The reaction Si(nBu)(OH)3 → C4H11O3Si* + H* (by O-H scission; Si(nBu)(OH)3 = butyltrihydroxysilane) on bare Ru(0001) (1.01 nm² cell) was studied in RPBE//r2SCAN+rVV10 (remark: r2SCAN+rVV10 missed its lab check on barriers), where its reaction barrier from the adsorbed state equals 0.81 eV and its TS energy relative to separated reactants equals 1.05 eV.
orthorhombic Pca2_1 Hf0.5Zr0.5O2 with Y and Ce on 6.25% and 3.12% of the cation sites and compensating V_O on 1.56% of the O sites (fully relaxed Zr15Hf14Y2CeO63 supercell, one special quasi-random structure) was studied in HSE06 hybrid DFT (remark: not checked against measurements), where its orientationally averaged ε_∞ equals 4.52.
Within PBE0-D3(BJ), the gas-phase reaction Sn(EtCp)2 → Sn(EtCp) + EtCp is found to have a shortest Sn-C separation between the reactant's central atom and its leaving ligand of 2.551 angstrom, a d_max(Sn-C) to the leaving ligand in the reactant of 2.878 angstrom, a total Wiberg-Mayer bond index to the leaving ligand of 0.96, a Σq_Bader over the atoms of the leaving ligand, reactant state of -0.51 e and an electronic bond dissociation energy without fragment relaxation of 304 kJ mol⁻¹.
Within ωB97M-V/SMD//B3LYP-D4, the first transition state in the aqueous cleavage of the Si-N bond of Si(OH)3-NHSiH3 (a cluster model of silicon nitride) by water (helped by ethylenediamine) (3 further explicit waters, etchant at 1 mol/L, associative path; at this point: Si-O forms and H transfer) is found to have a Si-N Wiberg bond order (bond to the leaving group) of 0.74, a central Si atomic charge (IAO) of 1.81 e, a leaving-nitrogen IAO charge of -1.19 e and a Wiberg index of the developing Si···O bond of 0.38.
Within LDA on r2SCAN+rVV10 geometries, a T-phase (P42/nmc) Hf0.5Zr0.5O2 (101) film with 5 layers of metal ions and vacuum on both sides (cations ordered in alternating Hf and Zr planes, 1 HCl added to each face of the 45 Å² surface cell, Miller indices for a 3.6 × 3.6 × 5.2 Å cell) (remark: not checked against measurements) is found to have a surface energy (mean of both faces, relative to the crystal and free HCl at 0 K) of 0.66 J m-2, an energy above the monoclinic bulk (space group P21/c), with HCl referenced to the free molecule at 0 K of 269.5 meV per cation, an E_rel of the parent crystal (reference: bulk monoclinic P21/c) of 84.7 meV per cation and an energy of adsorption on the initially bare film, per HCl (negative when energetically favoured) of -2.214 eV.
A C interstitial in beta-trisilicon tetranitride (charge +1, spin 1/2, about C1 symmetry, nucleus: Si with 4 N at 1.71 to 1.89 Å, 2.74 Å from the atom with the most spin) was studied in HSE06 hybrid DFT, where its spin density integrated over the atom's Voronoi cell equals 0.021 electrons, its local s-channel spin population (PAW-sphere projection) equals 0.006 electrons, its site-projected net spin of p character (PAW sphere) equals 0.007 electrons and its d-orbital spin population in the atom's PAW sphere equals 0.003 electrons.
A defect pair of C substituting for O and Ge substituting for In in cubic indium sesquioxide (+3 charge state, on the indium site with 6 oxygen neighbors between 2.13 and 2.23 Å) was studied in r2SCAN meta-GGA (remark: such values missed their lab check), where its initial-state O 1s BE shift vs. pristine bulk (one atom, 3.8 Å from defect center) equals 1.26 eV, its initial-state O 1s BE shift vs. pristine bulk (one atom, 3.9 Å from defect center) equals 1.19 eV and its initial-state O 1s BE shift vs. pristine bulk (one atom, 4.3 Å from defect center) equals 1.11 eV.
Within PBE0-D3(BJ)//ωB97X-D3(BJ), Cl atom loss from gaseous FeCl(CO) to form Fe(CO) (remark: not checked against measurements; a ground state's spin is unsure) is found to have a bond cleavage energy at 0 K of 4.82 eV.
An O atom (bonded to 2 In and 2 Zn at 1.99 to 2.18 Å) in amorphous In-Ga-Zn oxide (In:Ga:Zn = 1:1:4) (defect-free, quenched sample 4) was studied in r2SCAN with semicore states (remark: such values missed their lab check; a learned potential made the glass; the sign means little, as η is near 1), where its ¹⁷O NMR quadrupolar coupling parameter C_Q equals -2.03 MHz.
gaseous NbF (name: niobium monofluoride) was studied in CCSD(T)//ωB97X-D3(BJ) (remark: not checked against measurements; a ground state's spin is unsure), where its AEA equals 1.05 eV and its anion vertical electron detachment energy (VEDE) equals 1.07 eV.
Within r2SCAN+rVV10, the etch step (*Si)SiBr3 + HBr(g) → *SiH + SiBr4(g) (HBr breaking the last Si-Si back bond; once the site has reacted with 2 HBr) on dimerized Si(100)-(2×1) with one terminal Si-H bond per dimer atom (periodic slab with a lateral area of 1.18 nm²) (remark: its k-points omit Γ, so the gap may be too wide; may include the relief of strain in an etched pit) is found to have a slab HOMO energy vs. vacuum after reaction, with any gas-phase product removed of -5.28 eV and a lowest unoccupied energy level of the slab relative to vacuum after the reaction step and removal of any gaseous product of -3.44 eV.
Within r2SCAN on r2SCAN+rVV10 geometries, the reaction P-O + H2O → P-OH + H-O of one molecule with one P-O bond in borophosphosilicate glass with three B and two P to 14 Si (modelled as Si28B6P4O75) (at one 1.56 Å bond picked as typical, with the attacked P bonded to 4 O, and the leaving O to 1 P and 1 Si at an angle of 151° to the bond) (remark: the same calculation in r2SCAN+rVV10 missed its lab check on reaction energies; the glass is a bond-switching model) is found to have a product-state energy with the free molecule plus empty glass as the zero of energy (negative = more stable) of -0.35 eV.
An O atom (bonded to 1 In, 1 Ga and 1 Zn; 2.97 Å from the defect) at an O vacancy holding one H (charge +1; as H on metal; the missing O was bonded to 2 In and 2 Zn; nearest metals Zn at 1.8 Å, In at 2.2 Å, Zn at 2.6 Å, In at 3.1 Å and Ga at 3.1 Å) in amorphous phase of In-Ga-Zn-O with 3:1:1 cation stoichiometry was studied in HSE06 on r2SCAN geometries (remark: such values missed their lab check; a learned potential made the glass), where its ¹⁷O NMR quadrupolar coupling parameter C_Q equals 4.55 MHz.
Within r2SCAN meta-GGA, Ag on Si's site in α-quartz SiO2 [P3221] (in its lowest form at each charge) (remark: depends on the cell's size; not checked against measurements) is found to have a pressure coefficient of the (-1/-2) transition level relative to the valence band maximum of -45 meV/GPa and a d[E_C − ε(-1/-2)]/dP of 138 meV/GPa.
the reaction CCC* → C2* + C* on Al-terminated RuAl(100) was studied in rev-vdW-DF2 (remark: this method missed its lab check), where its E_TS − E_IS, with the adsorbed reactant as initial state equals 1.34 eV.
Within a collision-limit estimate on r2SCAN-D4//PBE0-D3(BJ), the gas-phase reaction [YPh3]2 → 2 YPh3 (remark: not checked against measurements) is found to have a log10 of an upper bound on the high-pressure rate constant in s⁻¹ at 200 °C of -10.1, a log10 of an upper bound on the high-pressure rate constant in s⁻¹ at 300 °C of -4.6 and a log10 of an upper bound on the high-pressure rate constant in s⁻¹ at 400 °C of -0.7.
NH3(ads) on TaSi2(10-12) with Si termination was studied in detailed balance with unit sticking on r2SCAN+rVV10//rev-vdW-DF2 (remark: the same calculation in rev-vdW-DF2 missed its lab check on binding energies), where its log10 k_des (s⁻¹) at 200 °C equals 6.7, its log10 k_des (s⁻¹) at 300 °C equals 8.2 and its log10 k_des (s⁻¹) at 400 °C equals 9.3.
Within r2SCAN-D4//ωB97X-D3(BJ), the gas-phase ion-pair formation e⁻ + Zr(NH2)2(NMe2) → Zr(NH2)2⁺ + NMe2⁻ + e⁻ (remark: not checked against measurements) is found to have a minimum energy thermochemically required for the reaction at 0 K of 9.40 eV.
Within transition-state theory on optB88-vdW//r2SCAN+rVV10, the reaction N-H* + Mo(NtBu)2(NMe2)2 → N-Mo(NtBu)(NHtBu)(NMe2)2* (Mo(NtBu)2(NMe2)2 = bis(tert-butylimido)bis(dimethylamido)molybdenum) on AlN(0001) with 75% of the surface Al atoms bearing NH2 and 25% bearing NH3 (1.00 nm² supercell, gas pressure 10 Pa) (remark: r2SCAN+rVV10 missed its lab check on sticking probabilities; a lower path may exist; crowded by its periodic images; the polar slab has an unscreened field; the product can fall back, so it assumes a further step that takes 1 s; the saddle may be that of another motion; with estimated vibrations) is found to have a log10 of the net rate per site in s⁻¹ at 150 °C, ignoring competing reactions of -23.4, a log10 of the net rate per site in s⁻¹ at 250 °C, ignoring competing reactions of -22.6, a log10 of the net rate per site in s⁻¹ at 350 °C, ignoring competing reactions of -22.0 and a log10 of the net rate per site in s⁻¹ at 450 °C, ignoring competing reactions of -21.6.
the dissociation of adsorbed NH3 to adsorbed NH2 and H on Rh(111) with 1.3 preadsorbed acetylacetonate ligands per nm² (1.57 nm² cell, acac: acetylacetonate) was studied in r2SCAN+rVV10//rev-vdW-DF2 (remark: the same calculation in rev-vdW-DF2 missed its lab check on clean surfaces' barriers; any barrier to entering the layer is left out; the slab's lower magnetic state isn't used), where its E_a,app (from the gas-phase reactant) equals 0.05 eV.
The reaction Y-O + HF → Y-F + H-O of one molecule with one Y-O bond in a-Y2Si2O7 (one typical site: 2.22 Å bond, attacked Y with 7 O neighbors, leaving O with 1 Si and 2 Y neighbors, angles to the bond 100° and 131°) was studied in r2SCAN on r2SCAN+rVV10 geometries (remark: the same calculation in r2SCAN+rVV10 missed its lab check on reaction energies; a learned potential made the glass; other bonds change too; the search is unsure in glasses with a metal; the molecule falls apart with no barrier; the attacked bond doesn't fully break), where its product-state energy with the free molecule plus empty glass as the zero of energy (negative = more stable) equals -0.44 eV.
a neutral Li atom interacting with a neutral Sb atom in vacuum (lowest-energy state found, zero impact parameter, as a function of c.m. collision energy) was studied in scalar-relativistic PBE0 (remark: not checked against measurements), where its r_min(E = 1 eV) equals 1.841 angstrom, its r_min(E = 3 eV) equals 1.664 angstrom, its r_min(E = 10 eV) equals 1.337 angstrom, its r_min(E = 30 eV) equals 1.036 angstrom, its r_min(E = 100 eV) equals 0.761 angstrom and its r_min(E = 300 eV) equals 0.534 angstrom.
Within PBEsol on HSE06 geometries, an O vacancy (charge 0; 5.6 Å into the amorphous SiO2 from the interface; nearest its centre are Si at 1.3 Å, Si at 1.4 Å and O at 2.3 Å) in a stack of SiO2 on Si0.75Ge0.25(001) strained to Si (remark: atoms' shifts narrowly missed their lab check; one small model of the interface; the alloy is an ordered stand-in) is found to have a defect-induced Si 2p core-level binding-energy shift without final-state effects, for an individual atom 1.3 Å from the defect centre of -0.04 eV, a defect-induced Si 2p core-level binding-energy shift without final-state effects, for an individual atom 1.4 Å from the defect centre of -0.04 eV, a defect-induced O 1s core-level binding-energy shift without final-state effects, for an individual atom 2.3 Å from the defect centre of 0.08 eV, a defect-induced initial-state O 1s binding-energy shift for one atom 2.4 Å from the defect center (lower-valued of 2 site types at that distance) of 0.03 eV, an initial-state O 1s core-electron binding energy shift (ΔCEBE) induced by the defect on one atom lying 2.4 Å from its centre, the higher in value of 2 classes at that radius of 0.09 eV and a defect-induced initial-state O 1s binding-energy shift averaged over 3 atoms 2.5 Å from the defect center of 0.03 eV.
Within ωB97X-D3(BJ), the transition state of the gas-phase reaction Hf(CH3O)(MeCp)2(CH3) + SiH3NHSiH3 → Hf(N(SiH3)2)(CH3O)(MeCp)(CH3) + MeCpH (singlet path; second reactant: a molecular model of an imide bridge; surface modeled: silicon nitride; MeCpH: 1-methylcyclopentadiene) is found to have a r_H–C (forming bond) of 1.33 angstrom and a BO_Mayer(H–C) of the forming bond of 0.56.